Simulation summary

With HSE06 + SOC, we obtain for electrons in monoclinic Ag$_{2}$CdS$_{4}$Sn in No. 6 a maximum S²σ/τ at 300 K of 1.5 ×10¹⁰ W/(m K² s), a maximum S²σ/τ at 600 K of 6.0 ×10¹⁰ W/(m K² s) and a maximum S²σ/τ at 900 K of 12 ×10¹⁰ W/(m K² s).
With HSE06 + SOC, we obtain for holes in rhombohedral N$_{2}$NaTa in No. 166 a peak thermoelectric power factor per relaxation time at 300 K for a thermopower magnitude of 100 μV/K or more of 8.6 ×10¹⁰ W/(m K² s).
With HSE06 + SOC, we obtain for holes in monoclinic C$_{4}$H$_{8}$BNaO$_{4}$ in No. 15 a maximum S²σ/τ at 300 K of 8.1 ×10¹⁰ W/(m K² s), a maximum S²σ/τ at 600 K of 12 ×10¹⁰ W/(m K² s) and a maximum S²σ/τ at 900 K of 12 ×10¹⁰ W/(m K² s).
With r2SCAN + SOC, we obtain for electrons in LaTaO4 in Pbca a maximum S²σ/τ at 300 K of 11 ×10¹⁰ W/(m K² s), a maximum S²σ/τ at 600 K of 21 ×10¹⁰ W/(m K² s) and a maximum S²σ/τ at 900 K of 30 ×10¹⁰ W/(m K² s).
Calculations on holes in orthorhombic Ag$_{2}$HgO$_{4}$Si in No. 42 with r2SCAN + SOC (remark: The undoped crystal's own electrons and holes change the coefficient by 10 μV/K or more up to 10²⁰ per cm³ at 300 K, up to 10²¹ at 600 K and up to 10²¹ at 900 K, and the second set's often at heavier doping and lower temperature too. Those values, of which some even have their sign reversed, hang on the gap, and on giving electrons and holes the same relaxation time. r2SCAN usually makes a gap too narrow. HSE06 gives these bands a gap of 1.09 eV) yield a maximum S²σ/τ at 300 K of 14 ×10¹⁰ W/(m K² s), a maximum S²σ/τ at 600 K of 22 ×10¹⁰ W/(m K² s) and a maximum S²σ/τ at 900 K of 14 ×10¹⁰ W/(m K² s).
With r2SCAN + SOC, we obtain for holes in monoclinic SSe$_{2}$ in No. 4 a peak thermoelectric power factor per relaxation time at 300 K for a thermopower magnitude of 100 μV/K or more of 4.8 ×10¹⁰ W/(m K² s).
With r2SCAN + SOC, we obtain for holes in hexagonal K$_{2}$Se$_{2}$ in No. 189 (remark: The undoped crystal's own electrons and holes change the coefficient by 10 μV/K or more up to 10¹⁹ per cm³ at 900 K, and the second set's often at heavier doping and lower temperature too. Those values, of which some even have their sign reversed, hang on the gap, and on giving electrons and holes the same relaxation time. r2SCAN usually makes a gap too narrow. HSE06 gives these bands a gap of 1.54 eV) a maximum S²σ/τ at 300 K of 6.0 ×10¹⁰ W/(m K² s), a maximum S²σ/τ at 600 K of 18 ×10¹⁰ W/(m K² s) and a maximum S²σ/τ at 900 K of 31 ×10¹⁰ W/(m K² s).
Calculations on holes in K2H7P3O9 in P-1 with r2SCAN + SOC (remark: The holes are so heavy that they may hop rather than move in bands, which the calculation assumes) yield a maximum S²σ/τ at 300 K of 5.1 ×10¹⁰ W/(m K² s), a maximum S²σ/τ at 600 K of 4.4 ×10¹⁰ W/(m K² s) and a maximum S²σ/τ at 900 K of 3.8 ×10¹⁰ W/(m K² s).